When Si on Ga's site next to interstitial H in zinc-blende GaAs (F-43m) (charge +1, spin 1/2, about C3v symmetry, nucleus: As with 4 Ga at 2.44 to 2.45 Å, 8.5 Å from the atom with the most spin, mean of 3 alike) is calculated with PBEsol on HSE06 geometries (remark: this charge is never the stable one; the isotropic part lacks core polarization; in a test radical the isotropic part was over 25% off the all-electron value), the A_iso(⁷⁵As) is 20.0 MHz and the ⁷⁵As dipolar hyperfine coupling A_dip (A∥ = A_iso + 2A_dip) is 2.68 MHz.